Computed values

HSE06 hybrid DFT gives Be3Po2Te [Cmc21] a calculated min. direct gap of 2.80 eV, a calculated band gap with SOC of 1.85 eV, a volumetric mass density of 6.61 g/cm³ and an E_compound − E_competing phases of 8 meV atom⁻¹. HSE06+D3 gives GaSbO3 [Pnma] a calculated min. direct gap of 2.96 eV, a calculated band gap with SOC of 2.79 eV, a volumetric mass density of 6.63 g/cm³ and an E_compound − E_competing phases of 124 meV atom⁻¹. HSE06 hybrid DFT gives LuNiAs [F-43m] a calculated min. direct gap of 1.41 eV and a calculated band gap with SOC of 0.67 eV. r2SCANh gives MgMn5O6 [P21] a calculated min. direct gap of 1.89 eV, a volumetric mass density of 4.27 g/cm³ and an E_compound − E_competing phases of 20 meV atom⁻¹.